Formula; Space group; Theory; N(E) within ~0.4 eV of EF [states/eV per atom]
ZrO5; Cmcm; MVS; 0.757
Ti4SnS7Se3; P3m1; vdW-DF-cx; 0.299